Calculated properties

Compound & Functional & Work of separation (WoS) [J/m2] & Shortest nearest-neighbour distance across the interface [Å] & ΔΦ (film relative to the substrate) [eV] \\
\hline
ruthenium dioxide (110) [P4$_2$/mnm] with a palladium (100) [Fm-3m] overlayer & r²SCAN+rVV10 & 2.05 & 1.92 & -0.332 \\